Computed values

Crystal & Space group & Case & Method & Remark & E_form [eV] \\
\hline
Zr6InAl & Pm-3 & neutral Al vacancy, 32-atom cell, from the pure elements & rMS-RPBEl & doubtful: it includes the strain energy of another functional's geometry & 3.65 \\
ordered W0.5Mo0.5GeSi & Amm2, orthorhombic & neutral Ge antisite on the Si site (GeSi) (next to 3 Ge, 3 Mo, 2 Si and 2 W), 36 atoms per supercell, pure elements as reference & MACE-MPA-0 (machine-learned potential) & - & 0.55 \\
Zr3RuFe2 & P4/mmm, tetragonal & neutral Ru-site vacancy (VRu), 24 atoms per supercell, pure elements as reference & DFT (PBEsol) & - & 2.08 \\
CaZnSn & F-43m, cubic & neutral Zn-site vacancy (VZn), 24 atoms per supercell, pure elements as reference & DFT-LDA & doubtful: it includes the strain energy of another functional's geometry & 0.66 \\
Ba2ZnIn3Ga4 & P-4m2, tetragonal & neutral Ga-site vacancy (VGa) (site 1 of 3), 30 atoms per supercell, pure elements as reference & PET-OMat-S (machine-learned potential) & - & 0.56 \\
WMoCrC3 & P3m1 & neutral Cr vacancy, 24-atom cell, from the pure elements & BEEF-vdW & doubtful: it includes the strain energy of another functional's geometry & 5.30 \\
TlIn4I5 & Immm, orthorhombic & neutral In interstitial (In_i), 30 atoms per supercell, pure elements as reference & HSE06 hybrid DFT & doubtful: it includes the strain energy of another functional's geometry & 1.63 \\
ZrNbCN & Pmm2, orthorhombic & neutral Zr-site vacancy (VZr) (next to 2 C and 4 N), 32 atoms per supercell, pure elements as reference & r2SCAN meta-GGA & - & 4.02 \\
CaYSc2Se4 & P2/m, monoclinic & neutral Y interstitial (Y_i), 32 atoms per supercell, pure elements as reference & HSE06 hybrid DFT & doubtful: it includes the strain energy of another functional's geometry & 4.10 \\
VSn3S6Se2 & Cm, monoclinic & neutral Cu interstitial (Cu_i), 24 atoms per supercell, pure elements as reference & HSE06 hybrid DFT & doubtful: it includes the strain energy of another functional's geometry & -1.48 \\
YbBi2O4Br & P4/mmm, tetragonal & neutral Br interstitial (Br_i), 32 atoms per supercell, pure elements as reference & DFT (PBEsol) & doubtful: the result may have an error that comes from the set-up or the analysis & 2.44 \\
Sc2Ga2GeO8 & C2/m, monoclinic & neutral Sc interstitial (Sc_i), 26 atoms per supercell, pure elements as reference & AM05 & doubtful: it includes the strain energy of another functional's geometry & -0.78 \\
CaH2CdO2Cl2 & P3m1, trigonal & neutral H-site vacancy (VH) (site 2 of 2), 32 atoms per supercell, pure elements as reference & PET-OMat-S (machine-learned potential) & - & 2.58 \\
ordered Sn1.5GeSi0.5N4 & R3m, rhombohedral & neutral Ge-site vacancy (VGe) (6-fold site), 56 atoms per supercell, pure elements as reference & r2SCAN meta-GGA & - & 5.67 \\
TiCrC & R3m, rhombohedral & neutral C-site vacancy (VC), 36 atoms per supercell, pure elements as reference & r2SCAN meta-GGA & - & 2.01 \\
KNaTeBr6 & P312, trigonal & neutral Li interstitial (Li_i), 27 atoms per supercell, pure elements as reference & SCAN & doubtful: it includes the strain energy of another functional's geometry & -1.48 \\
SrCuBiS3 & Cmcm & neutral Cu-on-Sr antisite, 36-atom cell, from the pure elements & DFT (PBEsol) & - & 5.41 \\
BaCu2Al3 & Cmcm, orthorhombic & neutral Ba-site vacancy (VBa), 24 atoms per supercell, pure elements as reference & HSE06 hybrid DFT & doubtful: it includes the strain energy of another functional's geometry & 2.25 \\
Zr4GeP2 & P21/m, monoclinic & neutral Zr-site vacancy (VZr) (next to 2 Ge and 2 P), 28 atoms per supercell, pure elements as reference & PET-OMAD-S (machine-learned potential) & - & 3.16 \\
In3Ga2As3Sb2 & I-4m2 & neutral In vacancy (next to 4 As), 30-atom cell, from the pure elements & r2SCAN meta-GGA & - & 3.54 \\
BaAu4In6 & P-6m2, hexagonal & neutral H interstitial (H_i), 33 atoms per supercell, pure elements as reference & r2SCAN+D3(BJ)-ATM+SOC & doubtful: it includes the strain energy of another functional's geometry & 0.48 \\
BaLaAuTe3 & Cmcm, orthorhombic & neutral La antisite on the Au site (LaAu), 36 atoms per supercell, pure elements as reference & r2SCAN meta-GGA & - & 0.13 \\
ordered Hg0.4Zn0.6Se0.8Te0.2 & R3m, rhombohedral & neutral Zn antisite on the Te site (ZnTe), 40 atoms per supercell, pure elements as reference & r2SCAN+D4 & - & 3.54 \\
In2BiSbTe4 & P2/m, monoclinic & neutral In antisite on the Bi site (InBi), 32 atoms per supercell, pure elements as reference & HSE06 hybrid DFT & doubtful: it includes the strain energy of another functional's geometry & -0.23 \\